hexagonal BaSiTeO6 in P-6c2 was studied in SevenNet-l3i5 (machine-learned potential), where its cell volume per atom equals 14 Å³ per atom. rhombohedral PtN2O2 in R-3m was studied in BEEF-vdW, where its lowest optical phonon frequency at Γ (imaginary shown as negative) equals 38.65 cm-1.